Simulation summary

L12 TiCo3 (Pm-3m), (111) surface / RPBE / E_ads(H) from RPBE -0.695 eV / adsorption energy of CO calculated with the RPBE functional -1.83 eV / RPBE-calculated ΔE_ads(H) − ΔE_ads(CO) 1.13 eV